Q: What does r2SCAN+D3(BJ)-ATM give for MgSc2ZrO6 (space group R3) (remark: doubtful)?
A: The direction-averaged hole mass mh (harmonic mean) is 2.945 mₑ.